At the r²SCAN+rVV10 level, monoclinic HfO$_2$, space group P21/c, with Ti substituted on 6.25% of the cation sublattice (lattice-matched to the polar phase's (111) plane under +3% biaxial strain, own minimum-energy orientation, cation disorder from a single Hf$_{30}$Ti$_2$O$_{64}$ SQS) shows a volume per cation site of 33.29 Å³ and a mean in-plane stress (positive if tensile) of 0.5 GPa.